DFT results

r2SCAN meta-GGA run on low-density a-InGaZnO₄ (ρ = 5.24 g/cm³), O atom (bonded to 1 In and 2 Ga; to 1 In, 2 Ga and 1 Zn without the defect; 3.98 Å from the defect) at an O vacancy holding two H (charge 0; as two H on metals; the missing O was bonded to 2 In and 2 Zn; nearest metals In at 1.9 Å, In at 2.2 Å, Zn at 2.3 Å, Zn at 2.3 Å and Ga at 3.4 Å) (remark: not checked against measurements; a learned potential made the glass; with the core hole its sign may differ) finished: initial-state O 1s binding-energy shift (relative to its element's mean in the defect-free film) = 0.24 eV, initial-state O 1s binding-energy shift (relative to the same atom without the defect) = -0.06 eV